DFT results

CsCu3ZrS4 (cesium copper zirconium sulfide) in C2221, #20 was studied in r2SCAN+rVV10, where its density ρ equals 4.65 g/cc, its decomposition energy ΔEd (compound minus competing phases) equals 111 meV/atom and its cohesive energy of the solid equals 4.47 eV/atom.

LaYSb (lanthanum yttrium antimonide) in I4/mmm, #139 (no spin) was studied in r2SCAN, where its density ρ equals 6.17 g/cc, its cohesive energy of the solid equals 4.54 eV/atom and its density of states at the Fermi level equals 1.39 per eV per atom.

Within r2SCAN, CsPbSb (cesium lead antimonide) in Imm2, #44 is found to have a formation energy per atom of -0.45 eV/atom.

CuF4 in Fdd2 was studied in r2SCAN+rVV10, where its maximum local moment m_max equals 0.55 μ_B, its magnetization equals 0.00 T and its magnetic energy difference ΔE = E_other − EFM (lowest-energy other order) equals -4 meV per magnetic atom.

intermetallic CaMnBi2 in P4/nmm, #129 was studied in r2SCAN, where its formation energy per atom equals -0.51 eV/atom.

Within r2SCAN, LiMgRu4Si2 (lithium magnesium ruthenium silicide) in P4/mmm, #123 is found to have a volume per atom of 12.6 Å³ per atom.

wurtzite-stannite Cu2MnGeS4 was studied in r2SCAN, where its volume per atom equals 19.0 Å³ per atom.

Within r2SCAN+D4, AsOBr3 in Pnma, #62 is found to have a density ρ of 3.55 g/cc.

Within r2SCAN, MoReRuB (molybdenum rhenium ruthenium boride) in Amm2, #38 is found to have a formation energy per atom of -0.23 eV/atom.

Within HSE06, CsMnTe2 (cesium manganese telluride) in I-4m2, #119 is found to have a volume per atom of 39.0 Å³ per atom.

α-MgSO4 was studied in r2SCAN+rVV10, where its shear modulus of elasticity equals 58 GPa and its Young's modulus equals 141 GPa.

Within HSE06, NaTlZn2F6 (sodium thallium zinc fluoride) in P4/mmm, #123 is found to have a computed band gap of 5.25 eV.

BaTiO3 (barium titanium oxide) in Cmcm, #63 was studied in r2SCANh, where its computed Eg^dir equals 5.00 eV, its density ρ equals 4.33 g/cc and its decomposition energy ΔEd (compound minus competing phases) equals 60 meV/atom. Experiment gives BaTiO3 (tetragonal, P4mm) a smallest direct gap of 3.13 eV (single crystal, 298 K, from k^2 extrapolation, optical absorption edge) and a density of 5.9988 g/cm³ (single crystal, 298 K).

Zr3S4 (zirconium sulfide) in Cmmm, #65 was studied in r2SCAN, where its density ρ equals 4.84 g/cc, its decomposition energy ΔEd (compound minus competing phases) equals 54 meV/atom, its cohesive energy of the solid equals 5.94 eV/atom and its density of states at the Fermi level equals 0.48 per eV per atom.

K2LiCuH6 (potassium lithium copper hydride) in Fm-3m, #225 was studied in r2SCAN, where its volume per atom equals 11.5 Å³ per atom.

Within r2SCAN+U+rVV10, Cs2CrTiCl6 in C2/m is found to have a density ρ of 3.49 g/cc and a decomposition energy ΔEd (compound minus competing phases) of 4 meV/atom.